{"compound": "intermetallic Mn2FeRu", "space_group": "I4/mmm, No. 139", "method": "r2SCAN + spin-orbit coupling", "local orbital moment on Mn for spin quantisation along the a axis [Bohr magnetons]": 0.021, "local orbital moment on Ru for spin quantisation along the a axis [Bohr magnetons]": 0.023, "orbital moment μ_L of Mn for b-axis magnetisation [Bohr magnetons]": 0.017, "orbital moment μ_L of Fe for b-axis magnetisation [Bohr magnetons]": 0.042, "orbital moment μ_L of Ru for b-axis magnetisation [Bohr magnetons]": 0.010}
{"compound": "intermetallic La3MnNi8", "space_group": "R3m, No. 160", "method": "r2SCAN + spin-orbit coupling", "manganese orbital moment m_orb for S ∥ c [Bohr magnetons]": 0.008, "local orbital moment on Mn for spin quantisation along the a axis [Bohr magnetons]": 0.009}
{"compound": "intermetallic Ti5VCo6", "space_group": "Immm, No. 71", "method": "r2SCAN + spin-orbit coupling", "local orbital moment on V for spin quantisation along the a axis [Bohr magnetons]": -0.006, "orbital moment μ_L of V for b-axis magnetisation [Bohr magnetons]": -0.007}
{"compound": "Sr2MnPt3As4", "space_group": "P-4m2", "method": "r2SCAN + spin-orbit coupling", "manganese orbital moment m_orb for S ∥ c [Bohr magnetons]": 0.000, "local orbital moment on Mn for spin quantisation along the a axis [Bohr magnetons]": 0.022}
{"compound": "Ti3Fe3Ge2Si", "space_group": "P-62m, No. 189", "method": "r2SCAN + spin-orbit coupling", "local orbital moment on Ti for spin quantisation along the a axis [Bohr magnetons]": -0.008, "local orbital moment on Fe for spin quantisation along the a axis [Bohr magnetons]": 0.045, "local orbital moment on Si for spin quantisation along the a axis [Bohr magnetons]": -0.002, "Fe orbital moment for magnetization along [120] [Bohr magnetons]": 0.043, "Si orbital moment for magnetization along [120] [Bohr magnetons]": 0.000}
{"compound": "Mn2Co2NiPtAl2", "space_group": "P-4m2, No. 115", "method": "r2SCAN + spin-orbit coupling", "manganese orbital moment m_orb for S ∥ c [Bohr magnetons]": 0.025, "aluminum orbital moment m_orb for S ∥ c [Bohr magnetons]": -0.003, "local orbital moment on Mn for spin quantisation along the a axis [Bohr magnetons]": 0.025}
{"compound": "intermetallic V3CoNi4", "space_group": "I4/mmm, No. 139", "method": "r2SCAN + spin-orbit coupling", "nickel orbital moment m_orb for S ∥ c [Bohr magnetons]": 0.017}
{"compound": "YCo3GeB", "space_group": "P6/mmm", "method": "r2SCAN + spin-orbit coupling", "local orbital moment on Co for spin quantisation along the a axis [Bohr magnetons]": 0.008}
{"compound": "AuCr(SO4)2", "space_group": "C2/m, No. 12", "method": "r2SCAN + spin-orbit coupling", "Cr orbital moment for magnetization along [0.73 −0.09 1] [Bohr magnetons]": -0.029, "Cr orbital moment for magnetization along [1 −0.32 −0.71] [Bohr magnetons]": -0.026}
{"compound": "Ca2Mn2P2N", "space_group": "C2/m", "method": "r2SCAN + spin-orbit coupling", "Mn orbital moment for magnetization along [0.26 0 1] [Bohr magnetons]": -0.001, "orbital moment μ_L of Mn for b-axis magnetisation [Bohr magnetons]": 0.005}
{"compound": "Ba3CrS5", "space_group": "P63/mcm", "method": "r2SCAN + spin-orbit coupling", "chromium orbital moment m_orb for S ∥ c [Bohr magnetons]": -0.015, "Cr orbital moment for magnetization along [1 −1 0] [Bohr magnetons]": -0.016}
{"compound": "HfTiMnFe", "space_group": "P4mm", "method": "r2SCAN + spin-orbit coupling", "hafnium orbital moment m_orb for S ∥ c [Bohr magnetons]": -0.086, "titanium orbital moment m_orb for S ∥ c [Bohr magnetons]": -0.014, "iron orbital moment m_orb for S ∥ c [Bohr magnetons]": 0.033, "local orbital moment on Ti for spin quantisation along the a axis [Bohr magnetons]": -0.024}